DFT results

CuAuMn (space group I4mm) by PET-OMat-S (machine-learned potential) => energy of formation -0.06 eV/atom
VPt$_{2}$S$_{6}$ (space group C2/m) by PET-OMat-S (machine-learned potential) (remark: doubtful: it includes the strain energy of another functional's geometry) => energy of formation -0.45 eV/atom
Ruddlesden-Popper TiSr$_{2}$O$_{4}$ by DFT-PBEsol => lattice constant a 3.876 Å, lattice constant c 12.52 Å, density 5.069 g/cm³, mean distance to the nearest neighbour 2.100 Å, shortest distance from Ti to its first shell of neighbours 1.938 Å, longest distance from Ti to its first shell of neighbours 1.984 Å; vs observed: a = 3.886, c = 12.597 Å (K2NiF4 type), density = 4.7 g/cm³
InCo$_{4}$Sc$_{5}$ (space group P4/mmm) by DFT (LDA) (remark: doubtful) => shear modulus (Hill average) 52.94 GPa, Young's modulus (Hill average) 138.3 GPa, elastic constant C11 207.1 GPa, elastic constant C12 75.45 GPa, elastic constant C13 83.77 GPa, elastic constant C33 172.0 GPa
Ni$_{3}$Sr$_{2}$O$_{5}$ (space group Immm) by BEEF-vdW => net moment 0.32 μB/atom
GaAu (space group P2$_{1}$/m), on the lattice of AuAl by DFT-PBEsol => bulk modulus 124 GPa
CaNi2Sb2 (space group P4/nmm) by r2SCAN-L => density of states within about 0.2 eV of the Fermi level 0.556 states/eV per atom
GaAlNAs (space group Pmm2), Pmm2 order with 67% unlike pairs by DFT (r2SCAN) => density of states within about 0.4 eV of the Fermi level 0.116 states/eV per atom, energy relative to the Pmm2 order with 44% unlike pairs -5.186 meV/atom
SnPdAg$_{2}$ (space group P2$_{1}$/m), +3% shear strain between [010] and [100] by DFT (r2SCAN) => mean distance to the nearest neighbour 2.805 Å, shortest distance from Pd to its first shell of neighbours 2.758 Å, longest distance from Pd to its first shell of neighbours 3.069 Å
Ni$_{3}$IrHf$_{4}$ (space group R$\bar{3}$m), on the lattice of Ti4IrNi3 by DFT (r2SCAN) => mean distance to the nearest neighbour 2.559 Å, mean distance from the Hf site to its first shell of neighbours 2.711 Å
CuCrTa$_{2}$ (space group P4/mmm) by DFT-PBEsol => volume 14.5 Å³/atom
Rb$_{3}$Cl$_{2}$Br (space group P$\bar{3}$m1) by DFT (LDA) => mean electron mass 0.37 m_e